Simulation summary

According to r2SCAN meta-GGA, cubic ruthenium (Ru) (Pm-3n, #223) has a density of states within about 0.2 eV of the Fermi level of 1.285 states/eV per atom. According to GGA-PBEsol, orthorhombic VRbTe3 (C222_1, #20) has a density of states within about 0.2 eV of the Fermi level of 0.273 states/eV per atom, a shear modulus (Hill average) of 10.51 GPa, a Young's modulus (Hill average) of 27.12 GPa, a Poisson's ratio (Hill average) of 0.290, a longitudinal speed of sound in a polycrystal of 2.514 km/s and a transverse speed of sound in a polycrystal of 1.367 km/s. According to optB88-vdW, tetragonal GaSrN (P4/nmm, #129) (-3% uniaxial strain parallel to [100]) has a density of states within about 0.2 eV of the Fermi level of 0.168 states/eV per atom, an energy relative to the unstrained cell of 5.098 meV/atom and a uniaxial stress, positive in tension of -2.970 GPa. At the HSE06 hybrid DFT level, anti-ThCr2Si2-type BiLa2O2 (biaxial ε∥ = -1.6%, (001) plane) shows a density of states within about 0.2 eV of the Fermi level of 0.119 states/eV per atom, an energy relative to the unstrained cell of 5.517 meV/atom and a mean in-plane stress, positive in tension of -2.404 GPa. At the GGA-PBEsol level, trigonal Ta3NbCN3 (P3m1, #156) shows a density of states within about 0.2 eV of the Fermi level of 0.342 states/eV per atom, a shear modulus (Hill average) of 224.7 GPa, a Young's modulus (Hill average) of 552.3 GPa, an elastic constant C11 of 621.0 GPa, an elastic constant C12 of 210.7 GPa and an elastic constant C13 of 142.6 GPa. According to PBEsol+SOC, Mn5Si (Cmmm) has a density of states within about 0.2 eV of the Fermi level of 1.208 states/eV per atom, a largest spin moment on one atom of 2.207 μB and a largest orbital moment on one atom, in size of 0.007 μB. According to r²SCAN+D3(BJ), Ti2Zn (P63/mmc) (remark: doubtful: a missing or small moment may come from starting with too little spin, or none) has a density of states within about 0.2 eV of the Fermi level of 1.514 states/eV per atom. At the HSE06 hybrid DFT level, orthorhombic Mo4CoNb (Cmm2, #35) (remark: doubtful: a missing or small moment may come from starting with too little spin, or none) shows a density of states within about 0.2 eV of the Fermi level of 0.511 states/eV per atom.